DFT results

Task: estimate the binary-encounter-Bethe (BEB) theory on Hartree-Fock orbitals with an ωB97M-V threshold result for gaseous AlH2(iBu) (name: dihydrido(isobutyl)aluminium) (remark: not checked against measurements).
Answer: total electron ionization cross section at 10 eV 0.0540 Å², total electron ionization cross section at 12 eV 0.477 Å², total electron ionization cross section at 15 eV 1.95 Å², total electron ionization cross section at 20 eV 5.48 Å², total electron ionization cross section at 30 eV 10.4 Å² and total electron ionization cross section at 50 eV 14.1 Å²

Q: What does binary-encounter-Bethe (BEB) theory on Hartree-Fock orbitals with an ωB97M-V threshold give for gaseous ZnEt(OEt) (name: ethoxo(ethyl)zinc) (remark: not checked against measurements)?
A: The total electron ionization cross section at 10 eV is 0.121 Å², the total electron ionization cross section at 12 eV is 0.571 Å², the total electron ionization cross section at 15 eV is 1.76 Å², the total electron ionization cross section at 20 eV is 4.85 Å², the total electron ionization cross section at 30 eV is 9.61 Å² and the total electron ionization cross section at 50 eV is 13.9 Å².